{"formula": "OH-terminated amorphous SiO2 (4.1 OH nm⁻²)", "case": "C atom (in C16H41HfN4; bonded to 3 H and C; C-C 1.53 Å; one of 7 alike) of reacted Hf(NEt2)4 (turned into C16H41HfN4 (with H from the slab, on O)), areal coverage of 0.34 per square nanometer", "xc": "r2SCAN+rVV10", "remark": "one small patch, and a learned potential made the glass; the surface is metastable, as it has a lower form; other products may be lower", "C-H bond distance [angstrom]": 1.09, "Δz above the uppermost heavy atom of the adsorbate-free surface [angstrom]": 3.2}
{"formula": "Ru(0001), with a quarter layer of O in hcp hollows (2×2)", "case": "C atom (bonded to 2 H, C and I) of intact adsorbed EtI, coverage 0.99 per nm²", "xc": "r2SCAN+rVV10", "C-H bond distance [angstrom]": 1.09, "d(C–C) [angstrom]": 1.50, "C-I bond distance [angstrom]": 2.20, "Δz above the uppermost heavy atom of the adsorbate-free surface [angstrom]": 2.5}